DFT results

Q: What does HSE06 give for a Mo-on-Ga substitution (Mo(Ga)) in GaAl₃P₄ (P4̄3m, no. 215) (ordered alloy)?
A: The shortest Mo–P separation, defect charge +1 is 2.37 Å, the distance of the Mo atom from the lattice site, charge +1 is 0.01 Å, the shortest Mo–P separation, defect charge 0 is 2.41 Å, the distance of the Mo atom from the lattice site, charge 0 is 0.08 Å, the shortest Mo–P separation, defect charge -1 is 2.45 Å and the distance of the Mo atom from the lattice site, charge -1 is 0.01 Å.

Task: estimate the ωB97X-D3(BJ) result for the gas-phase silylation MoH2Cp2 + Si2Cl6 → MoH(SiCl3)Cp2 + SiHCl3.
Answer: d(Mo-H) for the reacting bond of reactant 1 1.67 Å, Mayer bond index for the Mo-H bond that reacts in the first reactant 0.84, Hirshfeld stockholder charge of the first reactant's molybdenum atom 0.35 e, interatomic distance of the second reactant's Si–Si bond involved in the reaction 2.31 Å, MBO of the reacting Si–Si bond in reactant 2 0.90 and Hirshfeld charge of the reacting Si atom in the second reactant 0.24 e